formula & case & functional & remark & result \\
\hline
Pt/Mo(110) (single adatom) & - & transition-state theory on RPBE with r2SCAN+rVV10's prefactor & the same calculation in r2SCAN+rVV10 missed its lab check on barriers & rate per path of hopping in the easiest direction (25 °C) 3500 s⁻¹; rate per path of hopping in the easiest direction (100 °C) 180000 s⁻¹; rate per path of hopping in the easiest direction (250 °C) 1.5e+07 s⁻¹; rate per path of hopping in the easiest direction (400 °C) 1.8e+08 s⁻¹ \\
adsorbed CH$_3$CH(CH$_3$)N on Al-terminated θ-CuAl$_2$(001) & - & rev-vdW-DF2 & this method missed its lab check & formation energy (against CH4(g), NH3(g) and H2(g)) 0.54 eV \\
isolated system of one neutral neon atom and one neutral niobium atom & lowest electronic state found, head-on collision, by centre-of-mass energy & scalar-relativistic LDA & not checked against measurements & distance of closest approach (at 1000 eV) 0.4694 Å; distance of closest approach (at 3000 eV) 0.3069 Å \\
freestanding HfO$_2$ membrane with (110) faces and 8 cation layers, derived from the polar oIII polymorph (Pca2_1) & polar axis c, with 1 H2O taken up on each face per 36 Å² cell & r2SCAN+rVV10 & not checked against measurements & polar displacement in the film's middle as a share of the bulk's (along the bulk's direction) 92 %; polar displacement of the cations relative to the anions in the film's middle (in-plane magnitude) 0.265 Å; polar displacement of the cations relative to the anions in the film's middle (out-of-plane magnitude) 0.000 Å \\
bare Mo(110) versus amorphous Si3N4 with 4.3 NH2 and 4.3 NH per nm² & initial uptake of MoCl5 with no inhibitor, precursor at 10 Pa & transition-state theory on rev-vdW-DF2//r2SCAN+rVV10 (no better than guessing on published processes) & this method missed its lab check on sticking probabilities; first steps on ideal surfaces, not a film's selectivity; one patch of a glass that a learned potential made; the slab has a lower form; this approach missed its lab check on selectivity; uptake on Mo(110) may be too high; uptake on Si3N4 may be too high & log10 of the uptake rate on Mo(110) over that on Si3N4 (250 °C) 0.0; log10 of the uptake rate on Mo(110) over that on Si3N4 (400 °C) 0.5 \\
bare amorphous InGaZnO4 & C atom (bonded to 3 H and Si; C-Si 1.86 Å; one of 5 alike) of intact adsorbed SiMe3(NHSiMe3), coverage 0.86 per nm² & HSE06 ΔSCF on r2SCAN+rVV10 geometries & not checked against measurements; one small patch, and a learned potential made the glass; a bond of the surface opens & core-level C 1s binding-energy shift (relative to C bonded to 3 H and Si in gaseous SiMe3(NHSiMe3)) 0.35 eV \\
clean monoclinic ZrO$_2$($\bar{1}$11) & ordered monolayer of the thiol C4H10S (R-SH → RS* + H*, R = butyl, H* on a surface anion), 2.25 molecules per nm², 1 per cell & optB88-vdW on rev-vdW-DF2 geometries & this kind of calculation missed its lab check; such changes were mostly too negative & change in work function on coating (the step in the vacuum level, with no band bending) -0.62 eV \\
Mg at the Σ5 (001) twist grain boundary in fcc Cu & 1.56 solute atoms per nm² & RPBE & the same calculation in r2SCAN missed its lab check & segregation energy from its most stable site in bulk Cu (negative if bound) (most stable site) -0.41 eV \\
the reaction TiI4* + Si* → TiI3* + SiI* on Si/Ti-terminated C54-TiSi2(131) (axes a < b < c) & - & optB88-vdW//rev-vdW-DF2 & the same calculation in rev-vdW-DF2 missed its lab check; close to its periodic image, so may depend on the cell's size & activation barrier from the separately adsorbed reactants 1.10 eV \\
O interstitial in amorphous In-Ga-Zn-O (In:Ga:Zn = 3:1:1) & at a site where it rests at charge 0 as a peroxide ion, with O bonded to In at 2.16 Å, In at 2.19 Å, and O bonded to In at 2.16 Å, In at 2.19 Å, Zn at 2.48 Å & r²SCAN & a learned potential made the glass; not checked against measurements, and a related check on crystals missed; one site in one model & transition level above valence band (0/-2) 0.48 eV \\
dissociation of adsorbed Al(CH3CH(CH2)CH3)Cl2 into adsorbed AlCl2 and adsorbed CH3CH(CH2)CH3 on Al/Rh-terminated RhAl(110) & - & harmonic transition-state theory on rev-vdW-DF2 & this method missed its lab check on barriers; an earlier saddle may be higher & log10 of the forward rate constant in s⁻¹ (200 °C) 9.2; log10 of the forward rate constant in s⁻¹ (300 °C) 9.8; log10 of the forward rate constant in s⁻¹ (400 °C) 10.2; log10 of the backward rate constant in s⁻¹ (300 °C, per site at unit coverages) 10.1; log10 of the reaction probability per collision from the gas (300 °C) 0.0 \\
[Mn(C$_3$H$_4$N$_2$)(OH)(H$_2$O)$_4$]+ in aqueous media & octahedral, sextet, ligand bound by 1 ring N, protonated at ring N; ligand, in any protonation state: pyrazole & B3LYP-D4/C-PCM with 12 explicit outer waters & - & mean bond length from Mn to the ligand's ring N 2.238 Å; mean bond length from Mn to hydroxide 2.118 Å; mean bond length from Mn to water 2.275 Å; number of hydrogen bonds donated to the outer waters 10; number of hydrogen bonds accepted from the outer waters 5 \\